First-principles data

## ZnIn2SeS3 (Cm)
PBEsol results
ρ_calc: 4.613 g cm⁻³
average nearest-neighbor distance ⟨dNN⟩: 2.395 Å
lattice constant a: 7.832 Å
unit cell dimension b: 7.957 Å
lattice constant c: 5.433 Å
conventional unit cell angle β: 90.94 degrees

## CuAl2Se4 (#111), Sb_Se center, sublattice concentration 1/16
r2SCAN results
substitution energy E_sub: 1.47 eV

## MnP-type nickel germanide, (110) face, 7.2 Å thick layer
PBEsol results
workfunction: 4.53 eV

## ordered InTe0.75S0.25, two-dimensional crystal
PBEsol results
remark: doubtful
electron affinity (EA): 4.31 eV

## lithium niobite (#194), Mg_Nb center, sublattice concentration 1/8
rev-vdW-DF2 results
remark: doubtful: it includes the strain energy of another functional's geometry
substitution energy E_sub: 1.55 eV

## lanthanum manganite (#167)
PBEsol results
magnetization M: 0.73 μB per atom

## VSn2PtS8 (Cm), sheet, 2 layers
LDA results
maximum local spin moment: 0.991 μB

## V4W3Cr (P4/mmm), (110) surface, 6.4 Å film
HISS results
workfunction: 5.04 eV

## sellaite (magnesium fluoride), Ag_Mg center, sublattice concentration 1/8
HSE06 results
computed largest gap near EF: 4.146 eV
computed HOMO-LUMO energy gap ΔEHL: 2.458 eV
cell spin magnetic moment: 1 μB
maximum local spin moment: 0.688 μB
experiment: undoped MgF2 (P42/mnm): optical gap = 11.8 eV (single crystal, approximate one-photon absorption edge)

## ordered Hf0.5Zr0.5SSe (#12), two-dimensional crystal, 3 monolayers
r²SCAN+D3(BJ) results
electron affinity (EA): 5.20 eV

## GdPtAl4Ge2 (#12)
r2SCAN results
cell volume per atom: 19.6 Å^3/atom

## TlZnCl3 (#12), (001) face, 9.7 Å thick layer
HSE12 results
electron affinity (EA): 2.41 eV